Calculated properties

monoclinic HfO2 (P21/c), La–Cu defect pair (La(Hf)–Cu(i)), net spin 1 μB at charge +1 and 0 μB at charge 0 | DD-r²SCAN + one-dimensional multiphonon theory with HSE06 coupling (remark: one vibration describes it poorly; other routes probably dominate; such values missed their lab check badly, and real capture can be far faster) | σ_n (direct multiphonon, 300 K, q = +1) 2.7e-24 cm²
hydroxylated bixbyite In2O3(111), with 3.4 bridging OH per nm², surface In atom (bonded to 5 O, and to Cl of the adsorbate; 1.3 Å below the adsorbate-free surface's top heavy atom) beside reacted HCl (split into Cl (on In) and H (on O)), coverage 0.56 per nm² | r²SCAN+rVV10 (remark: other products may be lower) | shortest In–O bond 2.09 Å | maximum In–O bond length 2.29 Å | In–Cl(ads) bond length 2.67 Å
an As dangling bond (backed by two Ga) with added SH near the interface of Al2O3 on As-terminated GaAs(001), 0.7 Å into the GaAs from interface 1, the upper As-terminated (001) face of GaAs against Al2O3 | HISS (remark: one site in one model; the site was built around H, so may be tight; a lower structure may be missing; not checked against measurements) | dissociation energy into the defect plus a free SH radical (positive if bound), charge +1 conserved 0.86 eV
one V atom on free-standing monolayer h-BN with a Stone-Wales defect, where it lands from above, in a periodic sheet of 72 atoms | r²SCAN+rVV10 (remark: the atom heals the defect) | top filled electronic level, measured from the vacuum level on the side where the atom sits -4.38 eV | LUMO energy relative to the vacuum level on the atom's side -3.05 eV